Calculated properties

V on Si's site near the interface of SiO2 on the polar faces of 4H-SiC, 1.3 Å into the 4H-SiC from interface 2, the C face, (000-1), of 4H-SiC against SiO2, at a site bonded to 4 C by HSE06 (remark: one site in one model) -> vertical transition level for charge +1 to 0 above the VBM of 4H-SiC 1.35 eV, lattice relaxation energy following the vertical +1 → 0 transition 0.42 eV, vertical transition level for charge 0 to +1 above the VBM of 4H-SiC 0.52 eV, lattice relaxation energy following the vertical 0 → +1 transition 0.42 eV, offset ΔQ of the potential energy minima in the configuration coordinate diagram, +1/0 0.9 amu^½ Å
tantalum nitride (P-6m2), decohesion at a (10-10) layer of boron atoms substituting for nitrogen, WC-type, B at 2.95 atoms/nm² (1 per 4 primitive cells of the plane), neutral cell, cleavage between planes 1.70 Å apart, N outermost on one fracture face and Ta on the other by r2SCAN (remark: not checked against measurements; r2SCAN probably overstates the clean faces' magnetism; the guest affects this cut only indirectly) -> change in the work of rigid separation from the pure host value, per boron atom -1.65 eV, maximum traction under rigid separation 52.0 GPa, relative change in peak traction with respect to the pure crystal -17.3 %
an extra Cu atom in hydrogenated amorphous silicon carbide (SiC:H) with 42% H, charge +1, mean over cells by r2SCAN (remark: not checked against measurements; the glass is a bond-switching model) -> energy barrier to migrate 10 Å from the most stable site 1.41 eV
sapphire (alumina), defect pair of substitutional Mg on the Al site and substitutional Zr on the Al site, lowest-energy structure taken separately for each charge by DD-r2SCAN (remark: not checked against measurements) -> V_rel (q = +1, EF = VBM) 15.6 Å³, charge-state +1 relaxation volume, Fermi level pinned to the conduction band edge 23.6 Å³
m-phase ZrO2 (P21/c) containing lanthanum at 12.5% and tungsten at 6.25% of all cations, σ = 0, single SQS configuration, Zr26La4W2O64 by r2SCAN+rVV10 (remark: the monoclinic phase is strongly distorted) -> effective coordination number around O 2.9, mean bond distance of O to its bonded neighbours 2.113 Å
H/Si(100)-(2×1) with one H at each end of every dimer, reaction Si-H* + Ge(OEt)4 → Si-Ge(OEt)3* + EtOH (ligand exchange on a hydrogen-ended surface), calculated in a cell of 1.18 square nanometers by HSE06-D3(BJ)//r2SCAN+rVV10 (remark: not checked against measurements) -> energy change on reactant adsorption (adsorbed minus separated) -0.70 eV, ΔE from infinitely separated reactants to infinitely separated products -0.63 eV, ΔE from infinitely separated reactants to infinitely separated products for the best of the sites tested -0.77 eV, energy of the adsorbed products relative to the separated reactants, prior to desorption -1.19 eV, energy of desorption of the volatile reaction product 0.56 eV
gaseous BH(OEt), name: ethoxohydridoboron by binary-encounter-Bethe (BEB) theory on G0W0 levels//ωB97X-D3(BJ) (remark: not checked against measurements) -> total ionisation cross section σ_ion for 50 eV electrons 9.01 Å², total ionisation cross section σ_ion for 70 eV electrons 9.64 Å², total ionisation cross section σ_ion for 100 eV electrons 9.46 Å², total ionisation cross section σ_ion for 200 eV electrons 7.59 Å², total ionisation cross section σ_ion for 500 eV electrons 4.49 Å², total ionisation cross section σ_ion for 1000 eV electrons 2.73 Å²
monoclinic HfO2 (P21/c), Lu on Hf's site next to Sc on Hf's site, charge -1, spin 1/2, about C1 symmetry, nucleus: Sc with 7 O at 2.06 to 2.25 Å, part of the defect, 2.1 Å from the atom with the most spin by r2SCAN on HSE06 geometries (remark: this charge is never the stable one) -> site spin magnetisation (Voronoi-cell integration) -0.015 electrons
CH2CH2I adsorbed on Ru(0001) with an O precoverage of 9.8 nm⁻², 1.02 nm² of surface per periodic cell by rev-vdW-DF2 -> total net Bader charge summed over the adsorbate atoms 0.13 e, ΔΦ (after minus before adsorption) -0.96 eV, highest harmonic vibrational frequency of the adsorbate 3056 cm⁻¹
4H-SiC(0001), with one OH on each top Si atom, ordered monolayer of the silanetriol C4H12O3Si (O-H* + R-Si(OH)3 → O-Si(OH)2R* + H2O, R = butyl), 4.88 molecules per nm², 2 per cell by r2SCAN+rVV10 on rev-vdW-DF2 geometries (remark: this kind of calculation missed its lab check; on the hexagonally stacked one of this polytype's two terraces; such changes were mostly too negative; the silanes aren't cross-linked; the uncoated slab has two close forms, which differ in work function) -> work function shift relative to the uncoated surface, from the vacuum potential step in the absence of band bending -0.26 eV
HfZrO4 (Pc), Al on Hf's site next to N on O's site, polar orthorhombic phase, Hf and Zr in alternate (001) planes, charge +3, spin 1/2, on the O site with 2 Hf and 1 Zr at a mean 2.11 Å, about C1 symmetry by HSE06 -> net unpaired spin on all aluminum atoms combined 0.02 electrons, net unpaired spin on all hafnium atoms combined 0.00 electrons, net unpaired spin on all nitrogen atoms combined 0.58 electrons, net unpaired spin on all oxygen atoms combined 0.39 electrons, net unpaired spin on all zirconium atoms combined 0.02 electrons
the third intermediate in the aqueous cleavage of the Si-O bond of SiF3-OTi(OH)3 (a cluster model of a silicate of Ti) by F⁻, 3 further explicit waters, etchant at 1 mol/L, associative path; at this point: adduct by B3LYP-D4/C-PCM -> internuclear distance of the scissile Si–O bond to the leaving group 1.787 Å